Computed values

Compound; Symmetry; Method; Remark; Result
pyrite-type PdSb2; -; r²SCAN + spin-orbit coupling; The undoped crystal's own electrons and holes change the coefficient by 10 μV/K or more up to 10²¹ per cm³ at 300 K, up to 10²¹ at 600 K and up to 10²¹ at 900 K, and the second set's often at heavier doping and lower temperature too. Those values hang on the overlap, and on giving electrons and holes the same relaxation time. HSE06 gives these bands no gap; "relaxation-time-normalized electrical conductivity of the undoped crystal at 300 K 150 ×10¹⁸ per Ω m s; relaxation-time-normalized electrical conductivity of the undoped crystal at 600 K 150 ×10¹⁸ per Ω m s; relaxation-time-normalized electrical conductivity of the undoped crystal at 900 K 160 ×10¹⁸ per Ω m s"
Ca3ZnON2; P4/mmm; r²SCAN + spin-orbit coupling; The undoped crystal's own electrons and holes change the coefficient by 10 μV/K or more up to 10¹⁹ per cm³ at 900 K, and the second set's often at heavier doping and lower temperature too. Those values hang on the gap, and on giving electrons and holes the same relaxation time. r2SCAN usually makes a gap too narrow. HSE06 gives these bands a gap of 1.47 eV; "relaxation-time-normalized electrical conductivity of the undoped crystal parallel to the a axis at 600 K 0.0044 ×10¹⁸ per Ω m s; relaxation-time-normalized electrical conductivity of the undoped crystal parallel to the a axis at 900 K 0.12 ×10¹⁸ per Ω m s; ratio of c-axis electrical conductivity to relaxation time at 600 K without doping 0.00070 ×10¹⁸ per Ω m s; ratio of c-axis electrical conductivity to relaxation time at 900 K without doping 0.014 ×10¹⁸ per Ω m s"
HgSnS; P21/m; HSE06 + spin-orbit coupling; -; "undoped conductivity-to-relaxation-time ratio in the third most conductive principal direction at 300 K 4.3 ×10¹⁸ per Ω m s; undoped conductivity-to-relaxation-time ratio in the third most conductive principal direction at 600 K 5.8 ×10¹⁸ per Ω m s; undoped conductivity-to-relaxation-time ratio in the third most conductive principal direction at 900 K 8.0 ×10¹⁸ per Ω m s"
ZrSnTe; P4/nmm; HSE06 + spin-orbit coupling; -; "relaxation-time-normalized electrical conductivity of the undoped crystal at 300 K 76 ×10¹⁸ per Ω m s; relaxation-time-normalized electrical conductivity of the undoped crystal at 600 K 110 ×10¹⁸ per Ω m s; relaxation-time-normalized electrical conductivity of the undoped crystal at 900 K 140 ×10¹⁸ per Ω m s"